Relaxed structures from a DFT study of N on O's site near the interface of SiO2 on Si3N4

They can include metastable forms and reference structures, such as a clean host or a free molecule. Learned potentials proposed many of the starting structures, and made any amorphous part.

A periodic cell (H22N163O149Si194, charge +1), relaxed in HSE06:
528
Lattice="11.3 11.3 0 -11.3 11.3 0 0.0291 0.0511 25.4063" pbc="T T T"
O -5 10.156 0.139
O 6.253 10.194 0.107
Si -4.431 8.635 0.25
Si 6.835 8.686 0.21
Si -8.123 9.703 0.316
Si 3.202 9.76 0.312
O 10.506 10.538 0.325
O -0.774 10.58 0.336
N 1.774 17.755 0.35
O -2.292 5.907 0.357
N 1.805 6.485 0.358
N -0.578 7.87 0.439
N -0.675 19.063 0.362
Si -1.599 13.461 0.62
Si -1.652 2.266 0.69
O 5.051 5.982 0.775
N -7.121 8.369 0.83
N 4.194 8.399 0.811
N -2.754 17.126 0.809
O 5.001 17.229 0.8
O -0.199 2.956 0.948
N 1.679 9.272 0.893
O -0.192 14.217 0.919
Si -5.219 16.066 0.912
N 1.63 20.524 0.874
Si 1.166 2.026 1.057
N -7.553 11.133 1.084
N 3.756 11.175 1.098
Si 1.188 13.305 1.065
N -2.946 14.334 1.14
Si 6.136 16.108 1.087
N -2.982 3.107 1.297
Si 3.469 3.861 1.343
Si -5.819 10.912 1.268
Si 5.489 10.952 1.276
Si 3.491 15.141 1.336
Si -1.295 6.62 1.41
Si -1.339 17.929 1.501
N -5.058 12.358 1.594
N 6.271 12.361 1.619
O -8.717 13.846 1.663
O 2.571 13.85 1.697
N 5.098 14.829 1.741
N -4.677 7.977 1.836
N 6.63 8.046 1.82
N -2.032 12.144 1.815
N 9.271 12.172 1.804
N -6.189 14.899 1.757
Si -0.662 11.11 1.897
Si 10.624 11.124 1.87
N -3.758 16.709 1.891
N -0.097 5.516 2.008
Si 1.517 6.144 1.977
Si -3.523 12.888 1.981
N -0.11 16.824 2.017
Si 1.526 17.442 1.975
Si 7.786 12.909 2.07
N 0.687 0.879 2.202
N 0.686 12.179 2.225
N 2.706 4.974 2.349
N 2.714 16.271 2.34
N -4.179 5.292 2.431
Si -6.268 8.431 2.385
Si 5.022 8.459 2.375
Si 1.313 9.196 2.589
Si -3.106 15.156 2.628
Si 1.297 20.489 2.58
Si -5.763 13.49 2.705
Si 5.53 13.472 2.735
Si -3.256 3.903 2.808
N -6.096 10.078 2.796
N 5.2 10.091 2.794
N -2.15 7.117 2.897
N -0.31 9.762 2.871
Si -7.549 11.033 2.88
Si 3.748 11.047 2.893
Si -3.832 18.398 2.927
N -0.317 21.077 2.853
Si -3.905 6.933 2.957
H -1.021 9.044 2.956
N -2.103 18.532 2.98
H -1.034 20.375 2.993
N 1.486 7.546 3.091
N 1.467 18.843 3.088
N -4.183 13.951 3.289
N 7.09 13.853 3.413
Si -0.321 4.618 3.46
H 3.529 7.04 3.478
N -8.914 10.183 3.504
N 2.39 10.188 3.521
Si -0.28 15.923 3.467
H 3.631 18.198 3.476
N -6.969 12.599 3.618
N 4.312 12.582 3.64
N 0.876 3.418 3.732
N -1.805 3.848 3.746
N -6.897 7.506 3.7
N 4.405 7.5 3.669
N 0.899 14.724 3.745
N -1.772 15.144 3.682
Si 0.709 1.684 3.82
Si 0.717 12.993 3.837
Si 2.37 4.242 3.858
Si 2.403 15.541 3.854
H -1.592 13.085 4.041
H -1.56 1.889 4.115
N -0.834 1.267 4.436
N -0.829 12.577 4.45
Si -1.65 6.717 4.532
N 6.809 7.325 4.53
N -0.144 5.996 4.643
N -4.474 7.387 4.582
Si -1.621 18.017 4.583
N 2.407 5.667 4.737
Si 1.334 6.916 4.737
N 2.432 16.968 4.732
N -0.122 17.289 4.659
Si 1.363 18.218 4.736
N -9.327 12.433 4.88
N 1.965 12.441 4.908
N 3.426 3.526 4.994
N 3.443 14.826 5.003
N -2.869 16.831 5.049
N -2.871 5.556 5.104
Si 5.22 7.191 5.143
Si -9.404 10.709 5.096
Si 1.897 10.715 5.11
Si -7.771 13.164 5.1
Si 3.53 13.163 5.117
Si -6.054 7.211 5.167
H -3.938 13.764 5.183
H 7.422 13.759 5.203
Si -2.287 15.289 5.405
Si -2.274 4.026 5.464
N 0.332 10.403 5.677
N 0.328 21.704 5.665
N -2.034 7.774 5.845
Si -1.012 11.595 5.78
Si 10.28 11.595 5.772
Si -3.515 6.849 5.923
N -3.27 13.998 5.918
Si -3.528 18.104 5.901
N -2.06 19.043 5.883
Si 3.299 4.985 5.964
N 4.865 5.653 6.002
N 8.066 14.009 5.961
Si 3.319 16.29 5.969
N 4.876 16.967 6.021
N 1.859 7.694 6.216
N -8.227 10.135 6.232
N 3.078 10.137 6.242
N 1.863 18.994 6.218
N -2.379 10.674 6.268
N 8.919 10.661 6.269
H -0.455 16.249 6.321
H -0.475 5.028 6.384
H -5.748 10.666 6.408
H 5.553 10.658 6.434
N 5.069 8.261 6.532
N -6.233 8.275 6.56
N -1.146 15.566 6.607
N -1.14 4.319 6.665
N -7.122 12.827 6.672
N 4.182 12.828 6.688
Si -7.94 8.52 6.804
Si 3.358 8.518 6.796
Si -2.006 9.078 6.894
Si -2.015 20.372 6.913
Si -7.018 11.124 6.963
Si 4.282 11.127 6.979
N -0.572 0.841 7.306
N -0.567 12.143 7.313
N 2.284 5.165 7.374
N -4.294 6.551 7.397
Si 0.354 10.631 7.385
N 2.287 16.466 7.371
Si -5.518 16.555 7.422
Si 5.798 16.568 7.435
N -4.308 17.834 7.37
Si 0.351 21.93 7.374
Si -3.838 13.775 7.53
Si 7.47 13.785 7.552
N -5.242 14.832 7.631
N 6.066 14.84 7.65
Si 1.835 6.789 7.747
N -3.605 9.156 7.733
N 7.687 9.153 7.738
Si -3.321 10.889 7.743
Si 7.976 10.891 7.746
Si 1.838 18.087 7.748
Si 6.327 8.123 7.841
Si -4.97 8.13 7.856
N -0.544 9.277 7.949
N -4.509 12.161 7.901
N 6.794 12.166 7.913
N -0.543 20.573 7.944
N -9.672 11.502 8.131
N 1.633 11.504 8.138
Si -6.628 13.837 8.081
Si 4.68 13.844 8.091
Si -1.048 3.793 8.25
N 0.587 14.455 8.241
Si -1.049 15.082 8.211
N 0.584 3.152 8.262
N 3.178 7.685 8.32
N 3.173 18.986 8.329
Si 0.528 1.487 8.403
Si 0.535 12.792 8.405
N -2.37 2.708 8.503
N -2.377 14.002 8.473
Si 1.954 4.056 8.63
Si 1.957 15.357 8.626
N -7.088 10.839 8.688
N 4.213 10.839 8.702
N 4.905 5.532 8.84
N 0.59 6.946 8.94
N -8.036 14.38 8.872
N 3.266 14.382 8.878
N 4.91 16.838 8.85
N 0.588 18.246 8.936
N -2.424 11.161 9.178
N 8.878 11.154 9.179
Si -5.64 11.664 9.227
Si 5.662 11.666 9.236
Si 0.239 8.599 9.3
Si 0.243 19.899 9.297
Si 4.305 7.007 9.438
Si -8.71 10.967 9.424
Si 2.59 10.966 9.434
Si 4.305 18.311 9.445
N -5.676 8.142 9.465
N 5.628 8.133 9.452
N -1.077 4.856 9.593
Si -1.892 12.757 9.567
Si 9.409 12.751 9.577
N -1.079 16.152 9.551
H -6.031 16.266 9.596
H 5.279 16.279 9.609
N -6.207 13.153 9.696
N 5.093 13.154 9.708
N 1.69 9.543 9.858
N 1.69 20.845 9.856
N -0.212 1.258 9.961
N -0.211 12.572 9.96
H -1.92 4.822 10.146
H -1.942 16.155 10.074
N 1.709 4.825 10.159
Si 0.249 5.737 10.205
N 1.704 16.122 10.156
Si 0.242 17.031 10.19
N -4.832 10.646 10.287
N 6.472 10.639 10.286
Si -7.737 13.591 10.409
Si 3.562 13.593 10.416
Si -3.248 11.183 10.67
Si 8.055 11.172 10.672
N -8.893 12.29 10.655
N 2.404 12.292 10.662
Si -5.425 9.137 10.844
Si 5.878 9.13 10.834
N -0.395 8.677 10.888
N -0.394 19.978 10.884
N 3.867 6.486 11.025
H -2.499 7.033 11.04
N -2.856 12.881 10.962
N 8.441 12.869 10.97
N 3.863 17.786 11.032
H -2.5 18.338 11.021
Si 2.928 5.017 11.346
Si 2.924 16.316 11.345
Si 0.649 0.854 11.365
Si 0.647 12.16 11.367
Si 1.174 9.209 11.459
Si 1.175 20.508 11.457
N -7.633 14.771 11.702
N 3.664 14.771 11.709
N -0.126 6.252 11.839
Si -1.326 7.534 11.769
N -0.135 17.545 11.824
Si -1.328 18.833 11.757
O -4.238 8.749 11.915
O 7.061 8.741 11.91
N -6.82 9.164 11.911
N 4.483 9.162 11.899
N -2.591 10.768 12.223
N 8.713 10.755 12.225
Si -7.533 7.632 12.315
Si 3.769 7.632 12.309
N -10.347 10.673 12.264
N 0.947 10.675 12.264
N 2.044 8.015 12.391
N 2.039 19.309 12.388
Si -2.218 12.481 12.478
Si 9.084 12.468 12.483
N -0.511 1.59 12.585
N -0.51 12.898 12.588
O 2.238 5.418 12.772
O 2.227 16.712 12.77
Si 1.159 6.618 12.931
O -5.702 16.034 12.933
O 5.591 16.035 12.947
Si 1.15 17.912 12.923
Si -3.852 9.942 12.996
Si 7.447 9.934 12.993
N -5.205 11.061 13.022
N 6.098 11.059 13.018
N -1.69 8.163 13.317
Si -6.677 10.237 13.311
Si 4.625 10.234 13.299
Si -6.78 14.831 13.251
Si 4.515 14.829 13.26
N -1.691 19.458 13.308
H -1.115 8.973 13.524
O -8.028 11.113 13.505
O 3.276 11.11 13.49
H -1.12 20.271 13.511
O -3.268 12.957 13.644
O -5.903 13.534 13.583
O 5.4 13.535 13.592
N 4.658 7.052 13.744
O 8.037 12.943 13.654
N -6.643 7.055 13.753
Si -9.588 10.744 13.785
Si 1.716 10.746 13.78
Si -5.294 5.962 13.919
O -3.848 6.755 13.893
Si -4.791 12.449 13.94
Si 6.51 12.443 13.944
Si -5.292 17.258 13.909
O -3.845 18.046 13.883
Si 0.115 1.88 14.128
Si 0.107 13.176 14.138
O 1.165 3.095 14.205
O 1.127 14.415 14.253
O 0.844 6.891 14.508
Si -2.889 7.943 14.518
O 0.84 18.185 14.502
Si -2.888 19.235 14.51
O 3.587 3.732 14.605
N -3.722 9.448 14.643
N 7.574 9.437 14.64
O -10.355 11.875 14.607
O 0.966 11.886 14.599
O 3.572 15.024 14.609
O 1.518 9.434 14.669
O 1.515 20.726 14.665
N 4.858 9.547 14.884
N -6.438 9.551 14.897
O -1.057 2.128 15.188
Si -6.776 7.925 15.243
Si 4.524 7.921 15.232
O -1.082 13.365 15.194
O -5.103 5.169 15.33
O -5.105 16.462 15.319
Si 2.234 3.3 15.419
Si 2.228 14.599 15.443
Si 1.534 19.324 15.446
Si 1.539 8.031 15.452
O -4.894 11.839 15.455
O 6.403 11.827 15.455
Si -5.001 10.202 15.627
Si 6.292 10.191 15.623
O 3.057 7.636 15.82
O 3.053 18.937 15.821
O -2.183 19.054 15.948
O -2.188 7.768 15.96
O -5.666 7.407 16.333
O 5.641 7.406 16.316
O -8.886 13.19 16.252
O 2.421 13.182 16.26
O 1.531 4.384 16.453
O 1.545 15.676 16.5
Si -4.966 5.979 16.718
Si -4.967 17.276 16.705
Si -1.06 1.988 16.79
Si -1.062 13.252 16.797
O -0.788 17.102 16.838
O -0.79 5.822 16.854
O 0.836 8.25 16.881
O 0.828 19.546 16.873
Si -2.003 6.81 17.245
O -5.119 9.99 17.242
O 6.157 9.97 17.236
O -2.532 12.804 17.22
O 8.754 12.851 17.171
Si -1.999 18.09 17.228
O 0.089 0.975 17.278
O -3.475 6.113 17.341
O 0.101 12.257 17.286
O -3.475 17.401 17.327
Si 0.212 4.676 17.394
Si -9.607 12.205 17.377
Si 1.705 12.197 17.385
Si 0.199 15.957 17.409
O -0.726 3.38 17.495
O -9.33 10.583 17.483
O 1.987 10.577 17.494
O -0.737 14.659 17.473
O -5.832 16.445 17.745
O 5.481 16.433 17.756
Si 1.234 9.255 18.102
Si 1.223 20.557 18.09
O -6.614 14.103 18.377
O 4.698 14.094 18.385
Si -5.449 10.783 18.623
Si 5.847 10.766 18.62
Si -3.321 13.105 18.583
Si 7.979 13.088 18.556
O -4.022 14.565 18.567
O 7.284 14.55 18.607
O -1.643 18.815 18.647
O -1.656 7.545 18.663
O -0.188 9.703 18.742
O 6.851 11.993 18.718
O -9.027 12.872 18.737
O 2.28 12.869 18.744
Si -5.495 15.22 18.725
Si 5.812 15.215 18.745
O -0.203 21 18.724
O -6.906 11.47 18.752
O 4.397 11.463 18.778
O -4.454 12.016 18.758
O 0.598 5.073 18.898
O 0.517 16.344 18.933
Si -7.462 12.946 19.13
Si 3.844 12.944 19.14
O 2.113 8.398 19.193
O 2.092 19.703 19.19
Si -1.317 20.146 19.529
Si -1.321 8.873 19.55
O 9.053 12.798 19.719
O -2.727 9.622 19.797
O 8.571 9.581 19.769
O -2.274 12.878 19.785
O -5.256 9.85 19.941
O 6.049 9.826 19.935
O -5.552 15.924 20.172
O 5.742 15.93 20.187
O 3.831 17.867 20.208
O 3.869 6.591 20.257
Si 0.749 4.968 20.496
Si 2.517 7.48 20.485
Si 0.712 16.262 20.527
Si 2.495 18.766 20.468
O 1.855 3.816 20.738
O -7.364 13.41 20.675
O 3.928 13.422 20.679
O 1.816 15.103 20.751
O 1.329 6.439 20.915
Si 7.385 9.831 20.854
Si -3.927 9.868 20.873
O 1.303 17.735 20.91
O -0.692 20.041 21.038
Si 4.865 5.608 21.095
O -0.697 8.78 21.061
Si 4.835 16.92 21.082
Si 8.971 12.284 21.247
O -0.634 4.545 21.288
Si -2.352 12.334 21.304
O -0.655 15.867 21.374
Si 3.151 3.243 21.511
O -3.644 11.348 21.532
O 7.676 11.308 21.507
Si 3.129 14.548 21.511
O 10.243 11.359 21.61
O 2.859 8.477 21.728
O -1.079 11.401 21.656
O 2.856 19.736 21.727
O -2.33 2.4 22.041
O 4.014 4.538 21.972
O -5.521 6.548 21.985
O 5.858 6.482 22.008
O -4.035 8.725 22.02
O 7.308 8.678 22.001
O 3.98 15.853 21.961
Si -0.477 9.985 22.15
O -2.352 13.741 22.133
Si -0.468 21.248 22.123
O 1.1 10.288 22.39
O 1.104 21.549 22.379
Si -1.256 3.553 22.452
Si -1.258 14.878 22.547
O -8.626 13.764 22.82
O 2.666 13.754 22.816
Si -4.498 7.414 22.876
Si 6.84 7.396 22.892
O -0.012 2.691 23
Si 2.17 9.228 22.969
Si 2.161 20.479 22.968
O -0.021 13.99 23.064
O -3.222 6.493 23.281
O -3.197 17.794 23.418
O -1.182 9.47 23.508
O -1.188 20.742 23.478
Si 1.412 2.934 23.675
O -1.975 4.336 23.68
Si 1.427 14.23 23.697
O 1.468 4.61 23.779
O 1.271 8.162 23.805
O -1.933 15.665 23.831
O 1.465 15.909 23.76
O 1.234 19.422 23.79
O 3.669 6.565 24.007
O 3.671 17.854 24.028
O -8.113 9.794 24.075
O 3.204 9.847 24.071
Si -2.971 5.367 24.431
N -5.19 7.796 24.403
N 6.09 7.83 24.372
Si -3.056 16.608 24.526
Si 2.544 5.517 24.591
Si 2.546 16.799 24.59
H -1.738 1.842 24.721
H -1.651 12.978 24.674
O 1.512 1.886 24.907
O 1.549 13.165 24.917
O -4.506 15.912 24.856
O -4.376 4.767 25.025
Si -6.594 7.173 25.148
Si 4.69 7.216 25.115
Si -1.339 9.27 25.095
Si -1.371 20.551 25.06
O 3.406 4.28 25.204
O 3.364 15.537 25.195
O 8.402 8.951 25.337
Si 1.075 8 25.393
O -2.856 8.905 25.384
Si 1.02 19.247 25.374
